First-principles data

- ordered Hf1.5Zr1.5N2O3 (No. 8): TPSS computed direct gap Eg,dir 3.071 eV
- hcp Pt (P63/mmc), +4.5% biaxial strain in the (0001) plane: PBEsol (remark: without LO-TO splitting) highest Γ-point phonon frequency 186 cm⁻¹
- AlBAs2 (No. 164): LDA mean density of states in a window of roughly ±0.2 eV centred on EF 0.341 states/eV per atom
- Fe2Co3Ni3 (No. 47), [100] axis strained uniaxially by +2.4%: MEAM (force field) strain energy 3.698 meV atom⁻¹, uniaxial tensile stress (negative in compression) 4.439 GPa